Simulation summary

WRh4Pt7 intermetallic (P-1) was studied in r2SCAN meta-GGA, where its DOS(EF) equals 1.23 per eV per atom.
Within r2SCAN meta-GGA, Sr4In3 intermetallic (R-3) is found to have a DOS(EF) of 0.59 per eV per atom.
SrZn2Bi2 (Fmmm) was studied in r2SCAN+rVV10, where its DOS(EF) equals 0.25 per eV per atom.
Eu3BeO5 (europium beryllium oxide) (Pnma) was studied in r2SCAN meta-GGA, where its DOS(EF) equals 1.23 per eV per atom.
Within r2SCAN meta-GGA, FePd3Cu2 intermetallic (P4/mmm) is found to have a DOS(EF) of 0.41 per eV per atom.
BaRhIn2 intermetallic (Cmcm) was studied in r2SCAN meta-GGA, where its DOS(EF) equals 0.45 per eV per atom.
Within r2SCAN meta-GGA, Y2MnCo2 intermetallic (Immm) is found to have a DOS(EF) of 0.50 per eV per atom.
Within r2SCAN meta-GGA, V2Ni6Ir intermetallic (C2/m) is found to have a DOS(EF) of 0.97 per eV per atom.
Within r2SCAN meta-GGA, Sr2Ni15Cu2 (R-3m) is found to have a DOS(EF) of 0.97 per eV per atom.
Ba2Pd4AuGe3 (barium palladium gold germanide) (P-4m2) was studied in r2SCAN meta-GGA, where its DOS(EF) equals 0.49 per eV per atom.
Within r2SCAN meta-GGA, CuAl7 (Fm-3m) is found to have a DOS(EF) of 0.32 per eV per atom.
Within r2SCAN meta-GGA, HfOsSi (hafnium osmium silicide) (Ima2) is found to have a DOS(EF) of 0.26 per eV per atom.
Ta5W3 intermetallic (P4/mmm) was studied in r2SCAN meta-GGA, where its DOS(EF) equals 0.86 per eV per atom.
ScCo2Al intermetallic (Pmma) was studied in r2SCAN meta-GGA, where its DOS(EF) equals 0.65 per eV per atom.
Within r2SCAN meta-GGA, YRh intermetallic (Cmcm) is found to have a DOS(EF) of 0.18 per eV per atom.
BaSrIrCu intermetallic (R3m) was studied in r2SCAN+rVV10, where its DOS(EF) equals 0.39 per eV per atom.
Sr5Cd2Sb5F (Cmcm) was studied in r2SCAN+rVV10, where its DOS(EF) equals 0.064 per eV per atom.
La5Ni2Au2 intermetallic (Cmce) was studied in r2SCAN meta-GGA, where its DOS(EF) equals 1.00 per eV per atom.
Within r2SCAN meta-GGA, Y2IrZn intermetallic (P21/m) is found to have a DOS(EF) of 0.73 per eV per atom.
Within r2SCAN+rVV10, AlCrTe4 (P2/m) is found to have a DOS(EF) of 0.64 per eV per atom.
Within r2SCAN meta-GGA, SrPd6In6 (Immm) is found to have a DOS(EF) of 0.57 per eV per atom.
Within r2SCAN meta-GGA, Sr3Pd2Sn4 intermetallic (C2/m) is found to have a DOS(EF) of 0.24 per eV per atom.
Within r2SCAN+U+rVV10, InV2Cl6 (P-31m) is found to have a DOS(EF) of 0.042 per eV per atom.
Within r2SCAN meta-GGA, NiPd3 intermetallic (I4/mmm) is found to have a DOS(EF) of 1.07 per eV per atom.
Within r2SCAN meta-GGA, Na2MgRh2O6 (sodium magnesium rhodium oxide) (C2/m) is found to have a DOS(EF) of 0.18 per eV per atom.
BaCu2As4 (Fddd) was studied in r2SCAN meta-GGA, where its DOS(EF) equals 0.24 per eV per atom.
Within r2SCAN meta-GGA, MgZrNiZn intermetallic (F-43m) is found to have a DOS(EF) of 0.48 per eV per atom.
Sc4Bi2N (I4/mmm) was studied in r2SCAN meta-GGA, where its DOS(EF) equals 0.63 per eV per atom.
Within r2SCAN meta-GGA, YPd15In4 intermetallic (P4/mmm) is found to have a DOS(EF) of 0.69 per eV per atom.
RhZnAl2 intermetallic (I-4m2) was studied in r2SCAN meta-GGA, where its DOS(EF) equals 0.25 per eV per atom.
Within r2SCAN meta-GGA, La3Co2Sn3 intermetallic (C2/m) is found to have a DOS(EF) of 0.49 per eV per atom.
Sc2MgZnGa2 (P-6m2) was studied in r2SCAN meta-GGA, where its DOS(EF) equals 0.63 per eV per atom.